| compound | symmetry | method | remark | net magnetic moment μ [Bohr magnetons per atom] |
|---|---|---|---|---|
| Mn$_{6}$Rh$_{6}$Ga$_{3}$Ge | No. 166 | DFT-r2SCAN | the magnetic order is undecided | 0.1 |
| wurtzite LiBr | No. 186 | DFT-r2SCAN | - | 0.0 |
| Ba$_{3}$CrO$_{6}$ | No. 36 | DFT-r2SCAN | - | 0.0 |
| Ge2Se | Cmcm | optB86b-vdW | - | 0.0 |
| VP$_{2}$O$_{7}$ | No. 15 | r2SCAN+U | the magnetic order is undecided | 0.0 |
| Tl$_{2}$PdSe$_{2}$ | No. 55 | DFT-r2SCAN | - | 0.0 |
| ordered HoTe$_{0.2}$S$_{0.8}$ | No. 166 | r2SCAN+rVV10 | 4f moments left out | 0.0 |
| CsNa$_{2}$BN$_{2}$ | No. 139 | DFT-HSE06 | - | 0.0 |